* Fe4Ir4Mn4AlGa3 (space group P-43m): PBEsol energy of mixing from FeIrMnGa and FeIrMnAl in the F-43m structure -1.366 meV/atom, shear modulus (Hill average) 71.84 GPa, Young's modulus (Hill average) 191.6 GPa, highest zone-centre vibration of the computed cell 344.5 cm⁻¹, Poisson's ratio (Hill average) 0.333
* Fe2Ir2Mn2AlGa (space group P-4m2, tetragonal): HSE06 (remark: doubtful) energy of mixing from FeIrMnGa and FeIrMnAl in the F-43m structure -19.03 meV/atom